DFT results

- InSb (F-43m) with Ge on 1.56% of the Sb sites (2.3×10²⁰ cm⁻³), periodic array of neutral dopants, at the undoped r2SCAN+rVV10 lattice, no spin-orbit coupling: r²SCAN (remark: the same calculation in HSE06 missed its lab check) computed ΔE_g on doping (host-like band edges) -0.019 eV